Simulation summary

Within one-shot HSE06 on r2SCAN+rVV10 orbitals and geometries, an isolated slab with 8 metal-atom layers built from bulk ferroelectric Pca21 HfO₂ in the (011) orientation (polar axis c, with 3 H2O taken up on each face and 1 × (H⁺ taken off on the positive face and H⁺ added on the negative face) per 37 Å² cell) (remark: not checked against measurements) is found to have a surface energy (mean of both faces, relative to the crystal and free H2O at 0 K) of -0.07 J/m², an energy relative to the bulk monoclinic (P21/c) phase and free H2O at 0 K of 50.2 meV per cation and an energy of the crystal that it was cut from relative to the bulk monoclinic (P21/c) phase of 71.9 meV per cation. an isolated slab with 6 metal-atom layers built from bulk P21/c Hf₀.₅Zr₀.₅O₂ in the (010) orientation (Hf and Zr in alternate planes, at +3% biaxial strain, bare) was studied in LDA on r2SCAN+rVV10 geometries (remark: not checked against measurements), where its surface energy (mean of both faces, relative to the equally strained crystal) equals 2.02 J/m², its energy relative to the bulk monoclinic (P21/c) phase without strain equals 672.9 meV per cation, its energy of the equally strained crystal that it was cut from relative to the bulk monoclinic (P21/c) phase without strain equals 81.3 meV per cation and its magnitude of the difference between its faces' vacuum levels equals 0.08 eV. Within LDA on r2SCAN+rVV10 geometries, a free-standing (111) film of 5 cation layers cut from non-polar orthorhombic (Pbcn) ZrO2 (indexed on a 5.0 × 5.6 × 5.2 Å cell, with 2 × (O replaced by 2 F) on each face per 48 Å² cell) (remark: not checked against measurements; the Pbcn crystal isn't quite a minimum) is found to have a surface energy (mean of both faces, relative to the crystal and free HF and H2O at 0 K) of -0.21 J/m², an energy relative to the bulk monoclinic (P21/c) phase and free HF and H2O at 0 K of 134.6 meV per cation, an energy change from the bare film (per O replaced by 2 F, taking up HF and giving off H2O, negative if favorable) of -2.504 eV and a magnitude of the difference between its faces' vacuum levels of 0.00 eV.